Calculated properties

crystal  space group  case  method  result
Al2Ge  Cmcm  no spin  r2SCAN meta-GGA  mass density 3.79 g cm⁻³; cohesive energy of the solid 3.67 eV/atom; DOS at E_F 0.261 per eV per atom
Ti3Mg3O8  No. 15  -  r2SCAN+U  mass density 3.73 g cm⁻³; energy above the lowest-energy combination of other phases 0 meV per atom